Simulation summary

Calculations on AlIn3N2As2 (P3m1) with PBE (remark: doubtful: the cell and its end members may not have kept one structure) yield a ΔH_mix relative to Al2NAs (P3m1) and In2NAs (P3m1) of 102.3 meV/atom.